First-principles data

* a-InGaZnO (In:Ga:Zn = 1:4:1), H atom (neighbours Ga at 1.59 Å (which has 3 O), Ga at 1.92 Å (5 O); nearest O at 2.46 and 2.57 Å) at an O vacancy holding one H (charge 0; as H on metal; the missing O was bonded to 1 In and 3 Ga; nearest metals Ga at 1.8 Å, Ga at 2.0 Å, Ga at 2.4 Å, In at 2.5 Å and Ga at 3.3 Å): r²SCAN (remark: not checked against measurements; a learned potential made the glass; this form is never the stable one in HSE06) isotropic ¹H hyperfine coupling 1 MHz, principal ¹H hyperfine value (smallest in size) 0.1 MHz, principal ¹H hyperfine value (middle in size) 0.4 MHz, principal ¹H hyperfine value (largest in size) 2.5 MHz
* a-InGaZnO4 (cooling rate 270 K/ps), H atom (neighbours Zn at 1.74 Å (which has 4 O), In at 2.06 Å (5 O); nearest O at 2.33 and 2.42 Å) with the most spin in its sphere at interstitial H (charge 0; as H on metal; nearest metals Zn at 1.7 Å, In at 2.1 Å, Ga at 2.7 Å, Zn at 2.8 Å and Ga at 3.0 Å): LAK on r²SCAN geometries (remark: a learned potential made the glass; the structure isn't a minimum in HSE06; this form is never the stable one in HSE06) isotropic ¹H hyperfine coupling 698 MHz, principal ¹H hyperfine value (smallest in size) 695 MHz, principal ¹H hyperfine value (middle in size) 697 MHz, principal ¹H hyperfine value (largest in size) 702 MHz
* In-Ga-O in the amorphous phase (In:Ga at. ratio 1:5), H atom (neighbours Ga at 1.65 Å (which has 4 O), In at 2.04 Å (5 O); nearest O at 2.53 and 2.54 Å) at an O vacancy holding one H (charge 0; as H on metal; the missing O was bonded to 1 In and 3 Ga; nearest metals Ga at 1.9 Å, Ga at 2.1 Å, In at 2.3 Å, Ga at 2.3 Å and In at 3.5 Å): HSE06 on r²SCAN geometries (remark: not checked against measurements; a learned potential made the glass; it may ionize in a larger cell; this form is never the stable one in HSE06) isotropic ¹H hyperfine coupling 46.5 MHz, principal ¹H hyperfine value (smallest in size) 43.0 MHz, principal ¹H hyperfine value (middle in size) 44.4 MHz, principal ¹H hyperfine value (largest in size) 52.2 MHz
* a-InGaZnO (In:Ga:Zn = 1:2:1), H atom (neighbours Zn at 1.64 Å (which has 3 O), Zn at 1.73 Å (3 O); nearest O at 2.76 and 2.88 Å) at an O vacancy holding one H (charge 0; as H on metal; the missing O was bonded to 1 In and 2 Zn; nearest metals Zn at 1.8 Å, Zn at 1.8 Å, In at 2.6 Å, Ga at 3.3 Å and Ga at 3.7 Å): HSE06 on r²SCAN geometries (remark: not checked against measurements; a learned potential made the glass; this form is never the stable one in HSE06) isotropic ¹H hyperfine coupling 35.9 MHz, principal ¹H hyperfine value (smallest in size) 31.6 MHz, principal ¹H hyperfine value (middle in size) 32.1 MHz, principal ¹H hyperfine value (largest in size) 44.0 MHz
* amorphous In-Ga-Zn oxide (In:Ga:Zn = 1:1:2), H atom (neighbours Zn at 1.75 Å (which has 5 O); nearest O at 2.28 and 2.49 Å) with the most spin in its sphere at interstitial H (charge 0; as H on metal; nearest metals Zn at 1.7 Å, Zn at 2.3 Å, In at 2.7 Å, Ga at 2.7 Å and Zn at 3.0 Å): r²SCAN (remark: a learned potential made the glass; this form is never the stable one in HSE06) isotropic ¹H hyperfine coupling 1001 MHz, principal ¹H hyperfine value (smallest in size) 998 MHz, principal ¹H hyperfine value (middle in size) 1001 MHz, principal ¹H hyperfine value (largest in size) 1004 MHz
* a-InGaZnO (In:Ga:Zn = 2:1:3), H atom (neighbours Zn at 1.75 Å (which has 3 O), In at 2.11 Å (5 O), Zn at 2.20 Å (4 O); nearest O at 2.74 and 2.93 Å) at an O vacancy holding one H (charge 0; as H on metal; the missing O was bonded to 1 In and 3 Zn; nearest metals Zn at 1.9 Å, Zn at 2.2 Å, In at 2.2 Å, Zn at 2.4 Å and Zn at 3.2 Å): LAK on r²SCAN geometries (remark: not checked against measurements; a learned potential made the glass; it may ionize in a larger cell; this form is never the stable one in HSE06) isotropic ¹H hyperfine coupling 13.1 MHz, principal ¹H hyperfine value (smallest in size) 11.8 MHz, principal ¹H hyperfine value (middle in size) 12.0 MHz, principal ¹H hyperfine value (largest in size) 15.4 MHz
* In-Zn-O in the amorphous phase (In:Zn at. ratio 1:2), H atom (neighbours Zn at 1.62 Å (which has 3 O), Zn at 1.64 Å (3 O); nearest O at 2.60 and 2.81 Å) at an O vacancy holding one H (charge 0; as H on metal; the missing O was bonded to 3 Zn; nearest metals Zn at 1.6 Å, Zn at 1.7 Å, Zn at 2.8 Å, Zn at 3.1 Å and In at 3.2 Å): LAK on r²SCAN geometries (remark: not checked against measurements; a learned potential made the glass; this form is never the stable one in HSE06) isotropic ¹H hyperfine coupling 8.8 MHz, principal ¹H hyperfine value (smallest in size) 7.3 MHz, principal ¹H hyperfine value (middle in size) 7.5 MHz, principal ¹H hyperfine value (largest in size) 11.7 MHz
* a-InGaZnO (In:Ga:Zn = 3:2:1), H atom (neighbours Zn at 1.68 Å (which has 4 O); nearest O at 2.27 and 2.62 Å) at interstitial H (charge 0; as H on metal; nearest metals Zn at 1.7 Å, Ga at 2.5 Å, In at 2.8 Å, Ga at 2.9 Å and In at 2.9 Å): r²SCAN (remark: a learned potential made the glass; this form is never the stable one in HSE06) isotropic ¹H hyperfine coupling 827 MHz, principal ¹H hyperfine value (smallest in size) 826 MHz, principal ¹H hyperfine value (middle in size) 828 MHz, principal ¹H hyperfine value (largest in size) 829 MHz